Computed values

When a neutral vacant Pt site (site 2 of 2) in Al4Cu3Pt2 (P2/m) (36-atom cell) is calculated with r2SCAN meta-GGA, the electronic density of states near the Fermi level (within about 0.4 eV) is 0.336 states/eV per atom.